Computed values

compound	symmetry	theory	result
Ca$_2$FePtO$_6$	P2$_1$/c	r2SCAN+U	3d orbital population per Fe atom (occupied states) 5.7; barycentre of the filled part of the Fe 3d band referenced to the Fermi energy -5.90 eV; 5d orbital population per Pt atom (occupied states) 7.4; barycentre of the filled part of the Pt 5d band referenced to the Fermi energy -4.34 eV; 2p orbital population per O atom (occupied states) 5.1; barycentre of the filled part of the O 2p band referenced to the Fermi energy -2.86 eV
Zr5Sn3C	P63/mcm	r2SCAN	4d orbital population per Zr atom (occupied states) 3.1; barycentre of the filled part of the Zr 4d band referenced to the Fermi energy -2.09 eV; 5s orbital population per Sn atom (occupied states) 1.3; barycentre of the filled part of the Sn 5s band referenced to the Fermi energy -7.92 eV; 5p orbital population per Sn atom (occupied states) 3.0; barycentre of the filled part of the Sn 5p band referenced to the Fermi energy -2.69 eV
AuHf₂NSc	P4/mmm	r2SCAN	3d orbital population per Sc atom (occupied states) 1.8; barycentre of the filled part of the Sc 3d band referenced to the Fermi energy -2.44 eV; 5d orbital population per Hf atom (occupied states) 2.9; barycentre of the filled part of the Hf 5d band referenced to the Fermi energy -2.71 eV; 5d orbital population per Au atom (occupied states) 9.5; barycentre of the filled part of the Au 5d band referenced to the Fermi energy -5.14 eV
YScGa$_6$	P4/mmm	r2SCAN	4d orbital population per Y atom (occupied states) 2.5; barycentre of the filled part of the Y 4d band referenced to the Fermi energy -2.78 eV; 3d orbital population per Sc atom (occupied states) 2.1; barycentre of the filled part of the Sc 3d band referenced to the Fermi energy -2.20 eV; 4s orbital population per Ga atom (occupied states) 1.1; barycentre of the filled part of the Ga 4s band referenced to the Fermi energy -6.25 eV